Al₃B₅N₈ (No. 44), at 4.5 GPa
functional: rev-vdW-DF2
mean electron effective mass: 0.81 m_e

ordered Sc₀.₅In₀.₂₅Al₀.₂₅N (No. 156)
functional: GGA-PBEsol
lattice constant a: 3.448 Å
lattice constant c: 10.50 Å
density: 4.421 g/cm³
mean distance to the nearest neighbour: 2.022 Å

molysite (ferric chloride)
functional: HSEsol
remark: not the ground state
largest spin moment on one atom: 4.109 μB
measured: ordered moment 4.3 μB (for Fe, 4.2 K)

ordered Ge₀.₆₂₅Si₀.₃₇₅ (No. 156), at 6 GPa
functional: GGA-PBE
calculated band gap: 0.16 eV

Cd2HfGeO6 (R3)
functional: PET-OMat-S (machine-learned potential)
shear modulus (Hill average): 79.87 GPa
Young's modulus (Hill average): 207.1 GPa
elastic constant C11: 324.4 GPa
elastic constant C12: 142.8 GPa
elastic constant C13: 112.2 GPa
elastic constant C33: 201.2 GPa

Ta₂W₃ (No. 12)
functional: AM05
density of states within about 0.2 eV of the Fermi level: 0.506 states/eV per atom

O₆PbSnTi₂ (No. 123)
functional: GGA-PBEsol
volume: 11.9 Å³/atom

InAl3P2As2 (Pmm2)
functional: GGA-PBEsol
lowest optical phonon at the zone centre (negative if imaginary): 59.76 cm⁻¹

AuCo₂ (No. 194), at 6 GPa
functional: SCAN
net magnetic moment: 1.25 μB/atom

Ga₄In₂S₃Se₃, nanosheet
functional: GGA-PBEsol
mean electron effective mass: 0.21 m_e

Cu₂GaO₄Sc (No. 164)
functional: GGA-PBEsol
mean electron effective mass: 0.46 m_e

SnGe (P63/mmc)
functional: revPBE
remark: doubtful: it includes the strain energy of another functional's geometry
energy relative to the wurtzite structure: 174.4 meV/atom

BrCsGeI₂ (No. 123)
functional: PET-MAD-S 1.6 (machine-learned potential)
formation energy: -1.16 eV/atom

FeLi₂O₃ (No. 12)
functional: vdW-DF
remark: doubtful: the average over energy may be far from the value at the Fermi level itself, and can even change the other way
spin polarisation near the Fermi level: -99.84 %

Ba₂F₂GaO₄Sc (No. 139), biaxially strained by +1% in the (110) plane
functional: mBJ
calculated band gap: 4.90 eV

wurtzite AlN (P63mc), -1.2% uniaxial strain along [0001]
functional: MEAM (force field)
energy relative to the unstrained cell: 1.116 meV/atom
uniaxial stress, positive in tension: -2.782 GPa

O₆Si₂Sn (No. 21), biaxially strained by +0.8% in the (001) plane
functional: rigid-ion Morse (force field)
energy relative to the unstrained cell: 0.635 meV/atom
mean in-plane stress, positive in tension: 0.753 GPa

ordered Sn₀.₅Ge₀.₅Se (No. 26)
functional: rev-vdW-DF2
lattice constant a: 4.032 Å
lattice constant b: 4.447 Å
lattice constant c: 11.34 Å
density: 5.706 g/cm³
mean distance to the nearest neighbour: 2.636 Å
shortest distance from Sn to its first shell of neighbours: 2.803 Å

ordered WSnSe₁.₅Te₂.₅ (No. 156)
functional: BLYP
density of states within about 0.4 eV of the Fermi level: 0.390 states/eV per atom

Ba₂O₆PbZr (No. 225), biaxially strained by -0.75% in the (111) plane
functional: GGA-PBE
mean electron effective mass: 0.36 m_e

wurtzite AlSb (P63mc), +1.5% shear strain between [11-20] and [0001]
functional: GGA-PBE
remark: doubtful
mean electronic relative permittivity: 11.81
measured: unstrained AlSb (cubic, F-43m): electronic permittivity 10.2

NaCoO2 (Pmmn)
functional: r2SCAN meta-GGA
remark: doubtful
net magnetic moment: 0.19 μB/atom

ordered BiSbSe₀.₅S₁.₅Te, nanosheet
functional: GGA-PBEsol
lattice constant a: 8.147 Å
lattice constant b: 14.10 Å
mean distance to the nearest neighbour: 2.771 Å
height between the outermost atoms: 7.328 Å

BiSbSeTe2, sheet
functional: DFT-LDA
remark: doubtful
electron affinity: 4.70 eV

BLaPt₃ (No. 191), +1.6% (0001) biaxial strain, out-of-plane dimension fixed
functional: GGA-PBE
calculated band gap: 0.00 eV

ordered Ga₀.₅Al₀.₅N (No. 166), biaxially strained by +1% in the (0001) plane
functional: GGA-PBEsol
remark: without LO-TO splitting
highest zone-center phonon frequency: 669 cm-1

rock salt zirconium carbide (No. 225)
functional: r2SCAN meta-GGA
remark: without LO-TO splitting
highest zone-center phonon frequency: 406 cm-1
measured: zone-centre TO phonon 13 THz (zone-centre optical mode, TO and LO not distinguished)

Ni₂O₉Te₃ (No. 176)
functional: PBE+U
volume: 16.0 Å³/atom

FeLi₂Te₂ (No. 115), +1% (001) biaxial strain, out-of-plane dimension fixed
functional: DFT-LDA
remark: not the ground state
net magnetic moment: 0.80 μB/atom

ordered Hf₀.₅Ti₀.₅Si₀.₅Ge₀.₅ (No. 6)
functional: GGA-PBEsol
volume: 16.2 Å³/atom

NbS₄Se₂W₂ (No. 8)
functional: PBE+D3(BJ)
mean distance from the Nb site to its 6 nearest neighbours: 2.454 Å

Mo₂TaW₃ (No. 8), ε_[010] = -1%, uniaxial
functional: r2SCAN meta-GGA
density of states within about 0.2 eV of the Fermi level: 0.378 states/eV per atom
energy relative to the unstrained cell: 1.849 meV/atom
uniaxial stress, positive in tension: -3.533 GPa